Computed values

Crystal, Space group, Theory, Result
HgCd2Se2S, Cmc21, r2SCAN+rVV10, density ρ 6.21 g cm⁻³; energy relative to competing phases 29 meV atom⁻¹; cohesive energy 2.54 eV/atom
TlGeS, No. 166, vdW-DF3-opt2, density ρ 6.40 g cm⁻³; energy relative to competing phases 270 meV atom⁻¹; Fermi-level density of states 0.01 per eV per atom
LiNi4O5, No. 87, DFT-r2SCAN, density ρ 6.13 g cm⁻³; energy relative to competing phases 29 meV atom⁻¹; cohesive energy 4.74 eV/atom; Fermi-level density of states 0.29 per eV per atom
Y3Zn4Si4, No. 71, DFT-r2SCAN, density ρ 5.37 g cm⁻³; energy relative to competing phases 101 meV atom⁻¹; cohesive energy 3.87 eV/atom; Fermi-level density of states 0.45 per eV per atom
HfTi7N8, Fm-3m, DFT-r2SCAN, density ρ 6.64 g cm⁻³; energy relative to competing phases 19 meV atom⁻¹; cohesive energy 6.76 eV/atom; Fermi-level density of states 0.43 per eV per atom
Sc4Bi3Se, Cmmm, r2SCAN+rVV10, density ρ 7.31 g cm⁻³; energy relative to competing phases 38 meV atom⁻¹; cohesive energy 4.46 eV/atom; Fermi-level density of states 0.33 per eV per atom
TiTe, No. 62, DFT-r2SCAN, density ρ 6.37 g cm⁻³; energy relative to competing phases 44 meV atom⁻¹; Fermi-level density of states 0.54 per eV per atom
ScAlSi, No. 189, DFT-r2SCAN, density ρ 3.25 g cm⁻³; energy relative to competing phases 54 meV atom⁻¹; cohesive energy 4.66 eV/atom; Fermi-level density of states 0.38 per eV per atom